Within r2SCAN, LiLu(CO3)2 [R-3] is found to have an electron effective mass of 1.10 m_e.
LiPbInCl$_6$ [P$\bar{3}$1c] was studied in r2SCAN+rVV10, where its electron effective mass equals 1.20 m_e.
Na$_2$Li$_2$IrO$_4$ [C2/m] was studied in r2SCAN, where its electron effective mass equals 2.10 m_e.
Within r2SCAN+rVV10, Tl$_2$HgGeSe$_4$ [I$\bar{4}$2m] is found to have an electron effective mass of 0.27 m_e.
Within r2SCAN+rVV10, Tl$_2$Sc$_2$SnS$_6$ [C2/m] is found to have an electron effective mass of 0.64 m_e.
Within r2SCAN+rVV10, Ac2SiI2 [R-3m] is found to have an electron effective mass of 0.46 m_e.
SnP$_4$O$_{12}$ [C2/c] was studied in r2SCAN, where its electron effective mass equals 0.86 m_e.
Within r2SCAN, YRuF$_6$ [R$\bar{3}$] is found to have an electron effective mass of 20.00 m_e.
Within r2SCAN, Mg$_2$NF [R$\bar{3}$m] is found to have an electron effective mass of 0.34 m_e.
Within r2SCAN+rVV10, K$_2$NaAlAs$_2$ [Ibam] is found to have an electron effective mass of 0.19 m_e.
Within r2SCAN, K$_2$Ag$_2$NpS$_4$ [C2/m] is found to have an electron effective mass of 8.50 m_e.
SrCuSbS$_3$ [Pbam] was studied in r2SCAN, where its electron effective mass equals 0.57 m_e.